{"formula": "carbon disulfide", "sg": "P42/mnm, no. 136", "case": "at 1.5 GPa", "xc": "r2SCAN+D3(BJ)", "volume [Å³ per atom]": 22.9}
{"formula": "Au2Li7", "sg": "P-31m, no. 162", "xc": "SevenNet-l3i5 (machine-learned potential)", "volume [Å³ per atom]": 17.9}
{"formula": "copper zinc germanium sulfide", "sg": "Ama2, no. 40", "xc": "hybrid DFT (HSE06)", "lattice constant a [Å]": 7.577, "lattice constant b [Å]": 7.561, "lattice constant c [Å]": 10.54, "density [g/cm³]": 4.325, "mean distance to the nearest neighbour [Å]": 2.260, "shortest distance from Ge to its first shell of neighbours [Å]": 2.193, "experimental value": "Cu2ZnGeS4 (orthorhombic, Pmn21): density 4.34 g/cm³"}
{"formula": "A-type yttrium oxide", "xc": "DFT-LDA", "hole mass (harmonic mean over directions) [m_e]": 0.882}